Compound	Space group	Case	Theory	Result
GeS (germanium(II) sulfide)	-	2D form	GGA-PBEsol	average in-plane Young's modulus Y_2D 34.10 N/m
Eu2Ru5Si9	I4/mmm, No. 139	-	PBE+U	length of lattice vector a 6.115 Å; cell length c 13.10 Å
Sr2TiPbO6	Fm-3m	-	r²SCAN	electron effective mass m* 0.37 m_e
Mg2PbAsBr3	P4/mmm, No. 123	-	PET-OMat-S (machine-learned potential)	shear modulus (VRH average) 21.10 GPa; Young's modulus E in the Hill approximation 53.30 GPa; elastic stiffness coefficient c11 91.84 GPa; elastic stiffness coefficient c12 18.41 GPa; elastic stiffness coefficient c13 15.10 GPa; elastic stiffness coefficient c33 62.66 GPa